When Pb15Zr16OsO48 (P1) is calculated with r2SCAN (remark: the magnetic order is undecided), the maximum local magnetic moment is 0.99 μ_B, the saturation magnetization is 0.02 T and the min(E_non-FM) − E_FM is 0.0 meV per magnetic atom.
We ran r2SCAN on V6MnGa (Pm-3) and found that its maximum local magnetic moment is 2.55 μ_B, its saturation magnetization is 0.02 T, its unsigned degree of spin polarisation at E_F is 2 % and its min(E_non-FM) − E_FM is 128 meV per magnetic atom.
We ran r²SCAN+rVV10 on CuCd4Se5 (I-4m2) (remark: the magnetic order is undecided) and found that its maximum local magnetic moment is 0.31 μ_B, its saturation magnetization is 0.00 T, its unsigned degree of spin polarisation at E_F is 0.00 % and its min(E_non-FM) − E_FM is -1 meV per magnetic atom.
We ran r2SCAN on MnSi15(CN2)8N16 (P1, #1) (remark: the magnetic order is undecided) and found that its maximum local magnetic moment is 2.35 μ_B, its saturation magnetization is 0.05 T and its min(E_non-FM) − E_FM is 0.0 meV per magnetic atom.
We ran r2SCAN on Zr3C2 (R-3m) and found that its maximum local magnetic moment is 0.10 μ_B, its saturation magnetization is 0.00 T, its unsigned degree of spin polarisation at E_F is 0.00 % and its min(E_non-FM) − E_FM is -13 meV per magnetic atom.
When RbKMnCl4 (P2_1/m, #11) is calculated with r²SCAN+U+rVV10 (remark: the magnetic order is undecided), the maximum local magnetic moment is 4.30 μ_B, the saturation magnetization is 0.00 T and the min(E_non-FM) − E_FM is 0.0 meV per magnetic atom.
We ran r2SCAN on RbGd2Se6 (Immm) (remark: the magnetic order is undecided) and found that its maximum local magnetic moment is 6.99 μ_B, its saturation magnetization is 0.60 T, its unsigned degree of spin polarisation at E_F is 0.00 % and its min(E_non-FM) − E_FM is 0.0 meV per magnetic atom.
We ran r2SCAN on Ti4NiSb2 (I4/mcm, #140) and found that its maximum local magnetic moment is 0.50 μ_B, its saturation magnetization is 0.00 T, its unsigned degree of spin polarisation at E_F is 0.00 % and its min(E_non-FM) − E_FM is -12 meV per magnetic atom.